Computed values

[DFT (r2SCAN)] CaCdVO3Te (P2_1, no. 4) (remark: the magnetic order is undecided): maximum atomic magnetic moment μ_max = 0.85 μ_B, μ0M = 0.05 T, magnitude of the spin polarization at the Fermi level = 66 %, energy by which FM order is favored over the best competing order = -8 meV per magnetic atom
[r2SCAN+U] NaCrTiO4 (Pnma, no. 62) (remark: the magnetic order is undecided): maximum atomic magnetic moment μ_max = 2.43 μ_B, μ0M = 0.49 T, energy by which FM order is favored over the best competing order = -1 meV per magnetic atom